Hf0.5Zr0.5O2 (Pca2₁) doped with Ti at 6.25% of the cation sublattice, uniform switching with polar-spacer interchange, (111) film, ε_biax = -2%, one quasirandom Hf15Zr15Ti2O64 cell by r²SCAN (remark: the same calculation in r2SCAN+rVV10 missed its lab check; real films switch at far lower fields) → Ec (intrinsic, max. path slope, forward) 9.3 MV/cm, intrinsic switching field from the maximum slope of the energy path, backward 8.8 MV/cm
a single Cu adatom on Ta(110) with Sn in a quarter of its top layer by RPBE (remark: the same calculation in r2SCAN+rVV10 missed its lab check on metal adatoms; the added element's arrangement is assumed) → adsorption energy relative to the free atom (negative = bound) -2.930 eV
W(110) (clean surface), reaction [S]* + HfCp(NMe2)3 → NMe2* + [S]Hf(C5H5)(NMe2)2* (HfCp(NMe2)3 = (cyclopentadienyl)tris(dimethylamido)hafnium) at a full inhibitor layer of butanethiol (bound by BuSH → C4H9* + S* + ½ H2; 2.7 per nm²), 1.48 nm² supercell by r2SCAN+rVV10 (remark: not checked against measurements; from a constrained structure, not a true saddle) → apparent activation energy relative to the separated reactants 1.35 eV, activation barrier relative to the adsorbed state 2.26 eV
amorphous phase of In-Ga-Zn-O with 3:2:1 cation stoichiometry, In atom (bonded to 6 O; 3.05 Å from the defect) at an O vacancy holding one H (charge -1; as H on metal; the missing O was bonded to 2 In and 2 Ga; nearest metals In at 2.0 Å, In at 2.3 Å, Ga at 2.3 Å, Ga at 2.3 Å and In at 2.9 Å) by HSE06 on r2SCAN geometries (remark: such values missed their lab check, which had only other elements; a learned potential made the glass; it may ionize in a larger cell; metals trap two of the electrons, and in HSE06 such forms are almost never as stable as charge +1) → C_Q(¹¹⁵In) -322 MHz
the gas-phase abstraction Ru(EtCp)2 + H → Ru(cyclo[C(CH2CH2)CHCHCHCH])(EtCp) + H2 by ωB97X-D3(BJ) → r(C–H) of the reacting bond in the first reactant 1.10 Å, MBO of the reacting C–H bond in reactant 1 0.97, q_Hirshfeld(Ru) in the first reactant 0.30 e, Hirshfeld atomic charge of the carbon at the reaction centre in the first reactant -0.12 e
aqueous conversion of [Co(NH3)(OH)(H2O)4]⁺ (octahedral, quartet) to [Co(NH3)(OH)(H2O)3]⁺ (trigonal bipyramidal, quartet), water in the balanced reaction taken as liquid by PBE0-D3(BJ)/SMD//B3LYP-D4 with no outer waters (remark: not checked against measurements; a structure keeps a stray imaginary mode) → standard Gibbs energy change (ΔG°, 25 °C) -1.8 kJ mol⁻¹
B-niobium pentoxide [C2/c, #15], point defect Ta_{Nb} by DD-RSH-CAM (remark: this charge state isn't settled) → dNN(Ta–O) at q = +2 1.81 Å, off-centre displacement of the Ta atom at charge +2 0.17 Å, dNN(Ta–O) at q = 0 1.81 Å, off-centre displacement of the Ta atom at charge 0 0.03 Å
elementary step cyclo[CCCH2CH2CHCHCHCH2]* + O* -> cyclo[CCCH2CH2CCHCHCH2]* + OH* on the Rh(211) surface by harmonic transition-state theory on rev-vdW-DF2 (remark: this method missed its lab check on barriers) → log10 of the forward rate constant in site⁻¹ s⁻¹ at 200 °C and unit coverages -3.9, log10 of the forward rate constant in site⁻¹ s⁻¹ at 300 °C and unit coverages -1.0, log10 of the forward rate constant in site⁻¹ s⁻¹ at 400 °C and unit coverages 1.0, log10 of the reverse rate coefficient in s⁻¹ per surface site at 300 °C, for unit coverages of the reacting species -0.4
gaseous Sc(SH)2, name: bis(sulfanyl)scandium by ωB97M-V without VV10//ωB97X-D3(BJ) → dipole moment μ 2.99 D
one Cu atom filling a single Ni vacancy 0.3 Å beneath the Ni/Si-terminated (111) facet of NiSi, indexed with b < a < c by rev-vdW-DF2 (remark: this method missed its lab check on pure metals) → energy to replace one nickel atom with copper, using solid copper and ferromagnetic solid nickel as reservoirs 0.86 eV, energy of the impurity at this site relative to the same kind of site 4.0 Å deep (negative means more stable here) -0.39 eV
gaseous RuEt(CO)⁺, singlet, rearranged, cation of: carbonyl(ethyl)ruthenium by B2GP-PLYP-D3(BJ)//ωB97X-D3(BJ) (remark: a ground state's spin is unsure) → singlet-to-triplet electronic energy change 0.32 eV
adsorbed SiCl on the (111) surface of molybdenum, surface cell area 1.2 nm² by rev-vdW-DF2 (remark: at best metastable in rev-vdW-DF2) → work function at a coverage of 9.2 per nm² 5.53 eV, q_Bader per adsorbate (average, 9.2 nm⁻²) -0.29 e, work function at a coverage of 11.6 per nm² 5.47 eV, q_Bader per adsorbate (average, 11.6 nm⁻²) -0.19 e